Calculations on the reaction Ir(C2H4)2(Cp)* → Ir(C2H4)2* + (Cp)* on Ir(111) with harmonic transition-state theory on RPBE//rev-vdW-DF2 (remark: the path may rise further; only an estimate, as no saddle converged; the reactant is unbound in this method, so this means little) yield a log10(kf/s⁻¹) at 200 °C of 6.1, a log10(kf/s⁻¹) at 300 °C of 7.5 and a log10(kf/s⁻¹) at 400 °C of 8.4.
With harmonic transition-state theory on r2SCAN+rVV10//rev-vdW-DF2, we obtain for the reaction Ru(CH2CHCHCH2)(PhEt)* → Ru(CH2CHCHCH2)* + PhEt* on Ru(0001) (PhEt: ethylbenzene) (remark: the same calculation in rev-vdW-DF2 missed its lab check on barriers) a log10(kf/s⁻¹) at 200 °C of 12.0, a log10(kf/s⁻¹) at 300 °C of 12.2, a log10(kf/s⁻¹) at 400 °C of 12.3, a common logarithm of the rate constant of the back reaction in s⁻¹ per site, at 300 °C and unit coverages of 1.3 and a log10 γ at 300 °C, γ = reaction probability per gas-surface collision of 0.0.
Calculations on the reaction Al(N(CH3)2)2(acac)* → Al(N(CH3)2)(acac)* + N(CH3)2* on Al-terminated θ-CuAl2(001) (acac: acetylacetonate) with harmonic transition-state theory on rev-vdW-DF2 (remark: this method missed its lab check on barriers) yield a log10(kf/s⁻¹) at 200 °C of 1.7, a log10(kf/s⁻¹) at 300 °C of 3.8, a log10(kf/s⁻¹) at 400 °C of 5.3, a common logarithm of the rate constant of the back reaction in s⁻¹ per site, at 300 °C and unit coverages of 3.0 and a log10 γ at 300 °C, γ = reaction probability per gas-surface collision of 0.0.
With harmonic transition-state theory on optB88-vdW//rev-vdW-DF2, we obtain for loss of one I atom from adsorbed SiFI3 to the surface, forming SiFI2* and I*, on Si-terminated TaSi2(10-12) (remark: the same calculation in rev-vdW-DF2 missed its lab check on barriers) a log10(kf/s⁻¹) at 200 °C of 10.9, a log10(kf/s⁻¹) at 300 °C of 11.2, a log10(kf/s⁻¹) at 400 °C of 11.4 and a log10 γ at 300 °C, γ = reaction probability per gas-surface collision of -0.2.
Calculations on the reaction Co(CO)3(NO)* → Co(CO)3* + NO* on Si-terminated CoSi2(111) precovered with 3.6 CO per nm² (1.12 nm² cell) with harmonic transition-state theory on RPBE//rev-vdW-DF2 (remark: the path may rise further; only an estimate, as no saddle converged; may be too fast, as any rise to the separated fragments isn't counted; the reactant is unbound in this method, so this means little) yield a log10(kf/s⁻¹) at 200 °C of -4.2, a log10(kf/s⁻¹) at 300 °C of -1.6 and a log10(kf/s⁻¹) at 400 °C of 0.2.
Calculations on the reaction SiFI2* → SiFI* + I* on Si-terminated C49-TiSi2(021) (axes a < c < b) with harmonic transition-state theory on optB88-vdW//rev-vdW-DF2 (remark: the same calculation in rev-vdW-DF2 missed its lab check on barriers; no saddle, as the path falls straight to the products) yield a log10(kf/s⁻¹) at 200 °C of 11.0, a log10(kf/s⁻¹) at 300 °C of 11.2, a log10(kf/s⁻¹) at 400 °C of 11.3 and a common logarithm of the rate constant of the back reaction in s⁻¹ per site, at 300 °C and unit coverages of 4.5.
Calculations on the reaction RhCp(CO)2* → Rh(cyclo[CCHCHCHCH])(CO)2* + H* on Si-terminated MnP-type RhSi(011) (axes b < a < c) with harmonic transition-state theory on r2SCAN+rVV10//rev-vdW-DF2 (remark: the same calculation in rev-vdW-DF2 missed its lab check on barriers) yield a log10(kf/s⁻¹) at 200 °C of -2.1, a log10(kf/s⁻¹) at 300 °C of 0.5, a log10(kf/s⁻¹) at 400 °C of 2.3, a common logarithm of the rate constant of the back reaction in s⁻¹ per site, at 300 °C and unit coverages of -4.3 and a log10 γ at 300 °C, γ = reaction probability per gas-surface collision of 0.0.
Calculations on the elementary step CH2CCH2* + * → CH2CCH* + H* on Mo(321) with harmonic transition-state theory on rev-vdW-DF2 (remark: this method missed its lab check on barriers) yield a log10(kf/s⁻¹) at 200 °C of 10.4, a log10(kf/s⁻¹) at 300 °C of 10.9, a log10(kf/s⁻¹) at 400 °C of 11.2, a common logarithm of the rate constant of the back reaction in s⁻¹ per site, at 300 °C and unit coverages of 3.3 and a log10 γ at 300 °C, γ = reaction probability per gas-surface collision of 0.0.
Calculations on the reaction SiHOC(CH3)(CHC(CH3)(O))* → acac* + SiH* on Si-terminated PtSi(011) (axes b < a < c) (acac: acetylacetonate) with harmonic transition-state theory on rev-vdW-DF2 (remark: this method missed its lab check on barriers; a much lower path may exist) yield a log10(kf/s⁻¹) at 200 °C of -1.4, a log10(kf/s⁻¹) at 300 °C of 1.5, a log10(kf/s⁻¹) at 400 °C of 3.4 and a common logarithm of the rate constant of the back reaction in s⁻¹ per site, at 300 °C and unit coverages of 4.7.
Calculations on the reaction Al(CH3)3* → Al(CH3)2* + CH3* on Al/Ni-terminated NiAl(110) precovered with 5.3 CH3 per nm² (0.94 nm² cell) with harmonic transition-state theory on r2SCAN+rVV10//rev-vdW-DF2 (remark: the same calculation in rev-vdW-DF2 missed its lab check on clean surfaces' barriers; the saddle has no imaginary mode on a rigid slab; may be too fast, as any rise to the separated fragments isn't counted) yield a log10(kf/s⁻¹) at 200 °C of 10.7, a log10(kf/s⁻¹) at 300 °C of 11.0, a log10(kf/s⁻¹) at 400 °C of 11.2 and a log10 of the reactive sticking coefficient at 300 °C, neglecting site blocking by the layer of 0.0.
With harmonic transition-state theory on RPBE//rev-vdW-DF2, we obtain for the reaction Rh(cyclo[CCHCHCHCH])(CO)2* → Rh(CO)2* + cyclo[CCHCHCHCH]* on Rh(211) (remark: the saddle has no imaginary mode on a rigid slab; the barrier may be too low, as DFT didn't follow the whole path) a log10(kf/s⁻¹) at 200 °C of 4.3, a log10(kf/s⁻¹) at 300 °C of 5.8, a log10(kf/s⁻¹) at 400 °C of 6.8 and a common logarithm of the rate constant of the back reaction in s⁻¹ per site, at 300 °C and unit coverages of 5.7.
With harmonic transition-state theory on r2SCAN+rVV10//rev-vdW-DF2, we obtain for the reaction Al(CH3CH(CH2)CH3)3* + TiCpCl3* → Al(CH3CH(CH2)CH3)3Cl* + TiCpCl2* on Al-terminated Al3Ti(110) (remark: the same calculation in rev-vdW-DF2 missed its lab check on barriers; may include the slab's own magnetism; only an estimate, as no saddle converged) a log10 k_fwd (s⁻¹ per site, unit coverages) at 200 °C of 7.4, a log10 k_fwd (s⁻¹ per site, unit coverages) at 300 °C of 8.1, a log10 k_fwd (s⁻¹ per site, unit coverages) at 400 °C of 8.6 and a common logarithm of the rate constant of the back reaction in s⁻¹ per site, at 300 °C and unit coverages of 0.3.
Calculations on Al(C2H5)2* + RuCl2(CO)3* -> Al(C2H5)2Cl* + RuCl(CO)3* on Al-terminated RuAl (100) with harmonic transition-state theory on rev-vdW-DF2 (remark: this method missed its lab check on barriers; close to its periodic image, so may depend on the cell's size; no saddle, as the path falls straight to the products) yield a log10 k_fwd (s⁻¹ per site, unit coverages) at 200 °C of 7.5, a log10 k_fwd (s⁻¹ per site, unit coverages) at 300 °C of 8.0, a log10 k_fwd (s⁻¹ per site, unit coverages) at 400 °C of 8.4 and a common logarithm of the rate constant of the back reaction in s⁻¹ per site, at 300 °C and unit coverages of -2.1.
Calculations on CH3C(C)CH2(ads) → CH3C(C)CH(ads) + H(ads) on Al-terminated γ-TiAl(110) with harmonic transition-state theory on rev-vdW-DF2 (remark: this method missed its lab check on barriers) yield a log10(kf/s⁻¹) at 200 °C of 7.3, a log10(kf/s⁻¹) at 300 °C of 8.2, a log10(kf/s⁻¹) at 400 °C of 8.9 and a common logarithm of the rate constant of the back reaction in s⁻¹ per site, at 300 °C and unit coverages of 3.9.
With harmonic transition-state theory on optB88-vdW//rev-vdW-DF2, we obtain for the reaction W((CH3)3CN)(N(CH3)2)* → W(N(CH3)2)* + (CH3)3CN* on Si-terminated tetragonal WSi2(112) (remark: the same calculation in rev-vdW-DF2 missed its lab check on barriers) a log10(kf/s⁻¹) at 200 °C of -4.8, a log10(kf/s⁻¹) at 300 °C of -1.8, a log10(kf/s⁻¹) at 400 °C of 0.3 and a common logarithm of the rate constant of the back reaction in s⁻¹ per site, at 300 °C and unit coverages of -0.2.
With harmonic transition-state theory on optB88-vdW//rev-vdW-DF2, we obtain for CH3C(C)O(a) → CH3CO(a) + C(a) on the cobalt (0001) surface (remark: the same calculation in rev-vdW-DF2 missed its lab check on barriers) a log10(kf/s⁻¹) at 200 °C of 4.3, a log10(kf/s⁻¹) at 300 °C of 5.8, a log10(kf/s⁻¹) at 400 °C of 6.8 and a common logarithm of the rate constant of the back reaction in s⁻¹ per site, at 300 °C and unit coverages of 8.8.